First-principles data

## a-ZrF4, ligand transfer F* + Si(CH3)4 → CH3* + SiF(CH3)3, which hands CH3 to a top Zr atom (originally bonded to 6 F), surface unit cell of 1.39 nm²
transition-state theory on rev-vdW-DF2//r²SCAN+rVV10 results
remark: r2SCAN+rVV10 missed its lab check on barriers; one site of one small amorphous model
log10 of the first-order rate constant in s⁻¹ for reaction of the adsorbed reactant at 150 °C: -7.7
log10 of the first-order rate constant in s⁻¹ for reaction of the adsorbed reactant at 250 °C: -4.1
log10 of the first-order rate constant in s⁻¹ for reaction of the adsorbed reactant at 350 °C: -1.6

## hydroxylated α-Al2O3(0001) slab carrying 15.3 bridging OH groups per square nanometre, reaction O-H* + Ta(NtBu)(NMe2)3 → O-Ta(NtBu)(NMe2)2* + HNMe2 (first ligand exchange), 1.37 nm² surface cell
transition-state theory on r²SCAN+rVV10 results
remark: this method missed its lab check on barriers; a lower path may exist
log10 of the first-order rate constant in s⁻¹ for barrier crossing from the adsorbed state at 100 °C: 2.6
log10 of the first-order rate constant in s⁻¹ for barrier crossing from the adsorbed state at 200 °C: 4.6
log10 of the first-order rate constant in s⁻¹ for barrier crossing from the adsorbed state at 300 °C: 5.9
log10 of the first-order rate constant in s⁻¹ for barrier crossing from the adsorbed state at 400 °C: 6.8

## α-cristobalite SiO2(101) slab with 4.9 single Si–OH groups per square nanometer of surface, reaction O-InMe2* + tBuOH → O-InMe(OtBu)* + CH4 (co-reactant's ligand exchange; following O-H* + InMe3 → O-InMe2* + CH4; the grafted In is bonded to one O and one OH of the surface), 1.63 nm² surface cell
transition-state theory on HSE06-D3(BJ)//r²SCAN+rVV10 results
remark: r2SCAN+rVV10 missed its lab check on barriers
log10 of the first-order rate constant in s⁻¹ for barrier crossing from the adsorbed state at 100 °C: -3.8
log10 of the first-order rate constant in s⁻¹ for barrier crossing from the adsorbed state at 200 °C: -0.2
log10 of the first-order rate constant in s⁻¹ for barrier crossing from the adsorbed state at 300 °C: 2.2
log10 of the first-order rate constant in s⁻¹ for barrier crossing from the adsorbed state at 400 °C: 3.9

## otherwise adsorbate-free GaAs(110) surface, reaction CH3* + H* → CH4(g) (recombinative desorption) at two bonded surface atoms (Al-CH3 and As-H), surface cell area 1.35 nm²
transition-state theory on rev-vdW-DF2//r²SCAN+rVV10 results
remark: r2SCAN+rVV10 missed its lab check on barriers; a higher saddle may lie on the way
log₁₀ of the first-order rate constant for barrier crossing at 400 °C, in s⁻¹: 3.2
log₁₀ of the first-order rate constant for barrier crossing at 550 °C, in s⁻¹: 5.0
log₁₀ of the first-order rate constant for barrier crossing at 700 °C, in s⁻¹: 6.2